{"formula": "Nb2BS", "sg": "P6_3/mmc, #194", "xc": "DFT (PBE)", "theoretical density [g cm⁻³]": 6.67, "formation energy with respect to competing phases [meV atom⁻¹]": 0, "cohesive energy per atom [eV atom⁻¹]": 6.73, "D(E_F) [per eV per atom]": 0.36}